Simulation summary

Fr2SnCl4 in I4/mmm was studied in r2SCAN+rVV10, where its average volume per atom equals 37.9 A^3/atom.
C30H24F8N4O8 in P-1 was studied in r2SCAN+rVV10, where its average volume per atom equals 9.4 A^3/atom.
Within r²SCAN, Fe2Pd2Pt in Immm is found to have an average volume per atom of 14.1 A^3/atom.
Within r²SCAN, Mg2Rh3Ga in P4/mmm is found to have an average volume per atom of 14.3 A^3/atom.
Within r²SCAN, Y2MgPt4Al3 in P-4m2 is found to have an average volume per atom of 18.5 A^3/atom.
ZnAl2B28 in P1 was studied in r²SCAN, where its average volume per atom equals 7.8 A^3/atom.
Within r²SCAN, La5Ge3N9 in Aea2 is found to have an average volume per atom of 15.4 A^3/atom.
Rb2Pd3HfS6 in Fmmm was studied in r²SCAN, where its average volume per atom equals 24.6 A^3/atom.